* Sr₂TaNbN₂O₄ (space group P4cc, tetragonal), at a pressure of 7.5 GPa: HSE06 volume 13 Å³ per atom
* VCo₄Ga₃ (space group Cmcm, orthorhombic), at a pressure of 10 GPa: r2SCAN volume 11 Å³ per atom